{"formula": "MnPtCuAl", "sg": "No. 216", "case": "(110) surface plane, t_film = 8.5 Å", "xc": "vdW-DF-cx", "work function Φ [eV]": 4.51}
{"formula": "LaZnNiGe2", "sg": "No. 119", "case": "(100) surface plane, t_film = 6.2 Å", "xc": "r2SCAN", "work function Φ [eV]": 3.99}